| Formula | Space group | System | Method | Result |
|---|---|---|---|---|
| rock-salt SnSe | Fm-3m | Pb substituting for Sn, 1 in 16 | HSE06 | substitutional energy -0.4 eV |
| V<sub>3</sub>Ni<sub>5</sub> | Pbam | neutral nickel-site vacancy (site 1 of 3), 32-atom cell | PBEsol | average DOS within approximately ±0.4 eV of the Fermi level 1.077 states/eV per atom |